formula	system	theory	remark	shortest bond from adsorbate H to surface W [Å]
SiH2(NHtBu)2 adsorbed on W(110), with half a layer of O in threefold hollows (2×1)	coverage 0.59 per nm², intact	rev-vdW-DF2	at best metastable, as a reacted form is lower in r2SCAN+rVV10	1.92